DFT results

crystal & space group & system & method & remark & result \\
\hline
the reaction SiH2Cl2* → SiHCl2* + H* on Si-terminated NbSi2(10-12) precovered with 7.8 CH3O per nm² & - & 1.53 nm² cell & harmonic transition-state theory on r²SCAN+rVV10//rev-vdW-DF2 & the same calculation in rev-vdW-DF2 missed its lab check on clean surfaces' barriers; the saddle has no imaginary mode on a rigid slab; the surface itself rearranges; the layer rearranges into a higher form than its reference, and a lower one may exist & log10(s_r) at 300 °C, with s_r the reactive sticking coefficient without blocking by the layer -15.8 \\
rutile (titanium(IV) oxide) & - & Pt incorporated on the Ti sublattice, total spin moment of 1 μB in the +1 charge state and 0 μB in the 0 charge state & DD-r²SCAN & depends on the cell's size; the host also self-traps holes; such values missed their lab check & classical (Franck-Condon) emission energy for radiative hole capture at charge 0 0.06 eV; E_abs for hole photoemission to the valence band from q = +1 (vertical) 1.59 eV \\
Ti substituting for Ru at the Σ9 (221)[1-10] symmetric tilt grain boundary in CsCl-type RuAl & - & one solute atom per 0.80 nm² & RPBE & not checked against measurements; the fracture surfaces are metastable & Rice-Wang change in work of separation per solute atom, solute at its most stable site on either fracture surface (negative if embrittling) -0.46 eV \\
InGaZnO4 & P2/m & N on O's site next to Zn on Ga's site, with its cations ordered, on the O site with 2 Ga + 2 Zn neighbours at a mean 1.99 Å, net spin 2 μB at charge +2 and 1 μB at charge +1, in a metastable form at charge +1 & DD-r²SCAN & one charge is never the lowest (negative U) & (2+/1+) defect level above the top of the valence band 2.49 eV; (2+/1+) defect level below the bottom of the conduction band 1.59 eV \\
CH4 dissociation to CH3 + H on Ir(211) with 8.2 preadsorbed CH3 per nm² & - & lateral cell area: 1.09 nm² & harmonic transition-state theory on RPBE//rev-vdW-DF2 & the barrier may be too high, as the path starts above the reactants' lowest state & 200 °C forward rate constant, log10(k/s⁻¹) -11.9; 300 °C forward rate constant, log10(k/s⁻¹) -8.2; 400 °C forward rate constant, log10(k/s⁻¹) -5.6; log10 k_b (s⁻¹ per site, unit coverages) at 300 °C 9.0; log10(s_r) at 300 °C, with s_r the reactive sticking coefficient without blocking by the layer -21.4 \\
rhombohedral lanthanum aluminium oxide & R-3c, rhombohedral & Mg incorporated on the Al sublattice, total spin moment of 1 μB in the 0 charge state and 0 μB in the -1 charge state & DD-r²SCAN & such values missed their lab check & vertical PL energy, conduction band electron captured by the defect at q = 0 4.15 eV; E_abs for hole photoemission to the valence band from q = 0 (vertical) 2.10 eV \\
In-Ga-Zn oxide (amorphous, 3:2:1 metal atomic ratio) & - & O atom (bonded to 2 In, 1 Ga and 1 Zn; 2.75 Å from the defect) at an O vacancy holding one H (charge -1; as H on metal; the missing O was bonded to 2 In, 1 Ga and 1 Zn; nearest metals Ga at 1.6 Å, In at 2.1 Å, In at 2.2 Å, Zn at 2.9 Å and Zn at 3.0 Å) & LAK on r²SCAN geometries & such values missed their lab check; a learned potential made the glass; it may ionize in a larger cell; metals trap two of the electrons, and in HSE06 such forms are almost never as stable as charge +1 & NQCC C_Q for ¹⁷O -3.60 MHz \\
aqueous conversion of [Hf(C2H4NO2)(OH)2(H2O)3]⁺ (pentagonal bipyramidal, singlet, ligand bound by 1 amine N and 1 carboxyl O) to [Hf(C2H5NO2)(OH)3(H2O)2]⁺ (octahedral, singlet, ligand bound by 1 carboxyl O, protonated at amine N) & - & balanced by liquid water; ligand, in any protonation state: glycinate & PBE0-D3(BJ)/SMD//B3LYP-D4 with no outer waters & not checked against measurements & Gibbs energy change under standard-state conditions at 25 °C -3.3 kJ mol⁻¹ \\
amorphous In2O3 & - & O atom (bonded to 4 In; 3.76 Å from the defect) at an O vacancy holding two H (charge +2; as one H on metal and a hydroxyl; the missing O was bonded to 3 In; nearest metals In at 2.2 Å, In at 2.3 Å, In at 2.4 Å, In at 3.2 Å and In at 3.2 Å) & LAK on r²SCAN geometries & such values missed their lab check; a learned potential made the glass & NQCC C_Q for ¹⁷O -1.98 MHz \\
a-GaZnO (Ga:Zn = 1:1) & - & Ga atom (bonded to 5 O at 1.88 to 2.18 Å), defect-free, melt-quenched sample 6 & DFT-r2SCAN & such values missed their lab check; a learned potential made the glass & C_Q(⁷¹Ga) -16.7 MHz; quadrupolar asymmetry 0.75 \\
cubic carborundum (SiC) & F-43m, cubic & under hydrostatic tension & DFT-r2SCAN & - & minimum phonon frequency over q-points commensurate with a small supercell at an average linear strain of 12% (excluding acoustic modes at Γ, imaginary given as negative) 8.04 THz \\
As vacancy near the heterointerface of In0.5Ga0.5P grown pseudomorphically on GaAs(001) & - & 7.7 Å deep in GaAs, measured from interface 1, 4-fold coordinated by Ga & DFT-r2SCAN & one site in one model; the same calculation in HSE06 missed its lab check & disproportionation energy U_eff for 2 D^q → D^(q+1) + D^(q−1), q = +2 -0.24 eV; disproportionation energy U_eff for 2 D^q → D^(q+1) + D^(q−1), q = +1 0.89 eV; disproportionation energy U_eff for 2 D^q → D^(q+1) + D^(q−1), q = 0 -0.06 eV \\
Ge_Ti-doped TiO2 anatase (I41/amd) at 6.25% Ti-site occupancy (1.8×10^21 cm^-3) & - & neutral dopants on a regular lattice, r2SCAN cell of the dopant-free crystal, SOC off & HSE06 on r²SCAN geometries & this method missed its lab check & calculated Δ(E_C − E_V) on doping for the host-like band edges 0.069 eV \\
β-Si3N4(0001) with 6.0 NH2 and 6.0 NH per nm² & - & N atom (in C4H12N2Sb; bonded to 2 C and Sb; one of 2 alike) of the adsorbed product of the step N-H* + Sb(NMe2)3 → N-Sb(NMe2)2* + HNMe2, coverage 0.67 per nm² & PBEsol ΔSCF on r²SCAN+rVV10 geometries & not checked against measurements; the product may have lower forms; less sure, as electrons probably drifted into a level that the hole pulls down & core-level N 1s binding-energy shift (relative to N bonded to 2 C and Sb in gaseous Sb(NMe2)3) -1.07 eV \\
α-cristobalite SiO2(101) surface with 2.4 OSi(CH3)3 and 2.4 OH groups per nm² & - & S atom (bonded to O of the surface; accepting 2 H bonds from O) of adsorbed atomic S, adsorbed at a surface density of 0.61 × 10¹⁴ per cm² & r²SCAN on r²SCAN+rVV10 geometries & one of several forms of this termination; at best metastable, as a reacted form is lower; less sure, as electrons probably drifted into a level that the hole pulls down & Bader charge of S with the core hole (hole charge included) 0.23 e; Bader electrons gained by the adsorbate upon core-hole creation (overestimates the charge transfer) 0.63 \\
(111) CaF2 & - & ligand transfer F* + HCl → Cl* + HF, which hands Cl to a top Ca atom (originally bonded to 7 F), A = 1.52 nm² per surface cell & transition-state theory on r²SCAN+rVV10 & this method missed its lab check on barriers; a higher saddle may lie on the way; the products lie above the transition state & log10(rate/s⁻¹) per free site, from the gas at 1 Torr and 350 °C 4.7; common logarithm of the elementary-step rate constant in s⁻¹ at 150 °C, referenced to the adsorbed state 10.8; common logarithm of the elementary-step rate constant in s⁻¹ at 250 °C, referenced to the adsorbed state 11.1; common logarithm of the elementary-step rate constant in s⁻¹ at 350 °C, referenced to the adsorbed state 11.3 \\
an N dangling bond (backed by two Ga and one Al) with added F near the interface of Si3N4 on the polar faces of Al0.25Ga0.75N & - & 1.1 Å into the Al0.25Ga0.75N from interface 2, the N face, (000-1), of Al0.25Ga0.75N against Si3N4 & TASK & one site in one model; one charge is only metastable; a lower structure may be missing; a nearby site is lower; a lower state of another sort isn't counted; involves a charge at which the stack's own anions bond to each other; the carrier is trapped on other atoms nearby; the same calculation in HSE06 missed its lab check & E_t − E_v (+3/+2), Al0.25Ga0.75N -1.25 eV \\
non-crystalline Ga2O3 & - & O atom (bonded to 3 Ga; 3.10 Å from the defect) at interstitial H (charge +1; as a hydroxyl; nearest metals Ga at 2.4 Å, Ga at 2.5 Å, Ga at 3.0 Å, Ga at 3.1 Å and Ga at 3.2 Å) & HSE06 on r²SCAN geometries & such values missed their lab check; a learned potential made the glass & NQCC C_Q for ¹⁷O 4.51 MHz \\
a-GaZnO (Ga:Zn = 1:5) & - & Zn atom (neighbours O at 1.92, 1.97 and 1.98 Å; H at 1.66 Å; nearest metal Zn at 2.52 Å; 1.66 Å from the defect) at interstitial H (charge -1; as H on metal; nearest metals Zn at 1.7 Å, Zn at 1.7 Å, Ga at 2.9 Å, Zn at 3.2 Å and Zn at 3.2 Å) & DFT-r2SCAN & not checked against measurements; a learned potential made the glass; usually not the lowest form at this charge; without the cell's charged background, about 0.2 eV higher per unit of positive charge; with the core hole its sign may differ & initial-state Zn 1s core-level shift (CLS) from the mean Zn binding energy in the defect-free film 0.10 eV; initial-state chemical shift of the Zn 1s XPS binding energy from the same atom's defect-free value -0.42 eV \\
rock-salt GaN co-doped with 8.33 at.% Mg and 8.33 at.% Sn (cation basis) & - & zero pressure, one Ga40Mg4Sn4N48 SQS & DFT-PBEsol & the same calculation in r2SCAN+rVV10 missed its lab check & total energy difference with respect to the wurtzite phase 684.2 meV per formula unit \\
initially adsorbate-free CoSi2(111) with an outermost Si-Co-Si trilayer, bearing 3.6 adsorbed O atoms per nm² & - & removal of one surface atom as SiO(g), A = 1.10 nm² per surface cell & RPBE//r²SCAN+rVV10 & not checked against measurements; a rebuilt layer, which a real surface needn't reach; an upper bound & lowest removal energy found among the sites, with any ligands supplied by the surface 3.41 eV \\
amorphous In-Ga-Zn oxide (In:Ga:Zn = 3:1:1) & - & In atom (bonded to 5 O at 2.02 to 2.31 Å), defect-free, quenched sample 7 & HSE06 on r²SCAN geometries & such values missed their lab check, which had only other elements; a learned potential made the glass & ¹¹⁵In quadrupole coupling C_Q (eQV_zz/h) 263 MHz \\
layered hexagonal (held flat) GaN with Mg on 16.7% of the cation sites and Ta on 8.33% of the cation sites & - & stress-free, one quasi-random Ga36Mg8Ta4N48 cell & r²SCAN+rVV10 & - & mean Bader charge on Ga atoms 1.70 e; mean Bader charge on Mg atoms 1.71 e; mean Bader charge on Ta atoms 2.55 e; mean Bader charge on N atoms -1.77 e \\
clean Ge(100)-p(2×2) with buckled dimers & - & O atom (bonded to C; one of 2 alike) of intact adsorbed CoCp(CO)2, adsorbed at a surface density of 0.78 × 10¹⁴ per cm² & PBEsol ΔSCF on r²SCAN+rVV10 geometries & not checked against measurements; less sure, as electrons probably drifted into a level that the hole pulls down & core-level O 1s binding-energy shift (relative to O bonded to C in gaseous CoCp(CO)2) -0.46 eV \\
monoclinic zirconium(IV) oxide & - & W incorporated on the Zr sublattice, charge 0, spin 1, about C1 symmetry, nucleus: Zr with 7 O at 2.05 to 2.28 Å, 3.44 Å from the atom with the most spin & PBEsol on HSE06 geometries & - & Voronoi spin population of the atom 0.016 electrons \\
zinc blende AlN co-doped with 8.33% Be and 8.33% Zr on the cation sites & - & zero pressure, one Al40Be4Zr4N48 SQS & r²SCAN+rVV10 & - & mean Bader charge on Al atoms 2.49 e; mean Bader charge on Zr atoms 2.26 e; mean Bader charge on Be atoms 1.73 e; mean Bader charge on N atoms -2.41 e \\
PtSSe-on-PtSe2 bilayer, with the PtSSe layer ordered Se-Pt-S upward, going from AbC AcB to AbC BaC stacking by sliding & - & stacking order: bottom → top, anions: uppercase, in-plane lattices: strained to match & optB86b-vdW & not checked against measurements & in-plane lattice constant 3.666 Å; change in the electrostatic potential discontinuity, top-side minus bottom-side vacuum -169.3 mV; switchable 2D polarisation (half the magnitude of the change in vertical dipole per unit area) 0.749 pC/m \\
SiCH3 adsorbate on a Ni/Si-terminated NiSi(010) slab (bulk axes b < a < c) & - & - & rev-vdW-DF2 & this method missed its lab check & formation energy referenced to gas-phase CH4, SiH4 and H2 -0.74 eV \\
the reaction Si3H8* → SiH3SiH2* + SiH3* on Si-terminated tetragonal WSi2(112) precovered with 8.0 Cl per nm² & - & 1.24 nm² cell & harmonic transition-state theory on optB88-vdW//rev-vdW-DF2 & the same calculation in rev-vdW-DF2 missed its lab check on clean surfaces' barriers; the surface itself rearranges; the layer rearranges into a lower form than its reference; the layer has a lower arrangement that the search missed; counts from the reactant's rearranged layer; the top may be too high, as its layer is in a higher form than the reactant's; may include a further rebuilding of the surface & 200 °C forward rate constant, log10(k/s⁻¹) -13.5; 300 °C forward rate constant, log10(k/s⁻¹) -9.3; 400 °C forward rate constant, log10(k/s⁻¹) -6.3 \\
amorphous Al2O3 surface with OH at an areal density of 7.2 nm⁻² & - & Hf atom (bonded to 4 O, and to 3 O of the surface) of intact adsorbed Hf(OEt)4, adsorbed at a surface density of 0.45 × 10¹⁴ per cm² & r²SCAN on r²SCAN+rVV10 geometries & one small patch, and a learned potential made the glass; the surface is metastable, as it has a lower form; a bond of the surface opens & Q_Bader of Hf (ground state) 2.63 e; Bader charge of Hf with the core hole (hole charge included) 2.75 e; Bader electrons gained by the adsorbate upon core-hole creation (overestimates the charge transfer) 0.23 \\
As dangling bond (backed by two Ga and one Al) with added NH2 near the interface of Al2O3 on As-terminated GaAs(001) & - & in the GaAs layer, 1.0 Å from its lower arsenic-terminated (001) boundary with Al2O3 (interface 2) & DFT-HSE06 & one site in one model; a metastable level; a lower structure may be missing; the passivant also bonds to other atoms; includes a wider rearrangement of the stack; this method missed its lab check & E_t − E_v (+2/+1), GaAs 0.05 eV \\
heavily Y-doped ZnO (P6₃mc) at a doping level of 5.9×10²⁰ cm⁻³ (1.39% of Zn replaced) & - & neutral dopants on a regular lattice, r2SCAN cell of the dopant-free crystal, SOC off & TASK on r²SCAN geometries & the same calculation in HSE06 missed its lab check & optical effective mass for E ∥ c (pure host, rigid bands, equal electron count) 0.386 m_0; m_opt,⊥c (undoped host, RBA, matched electron concentration) 0.404 m_0 \\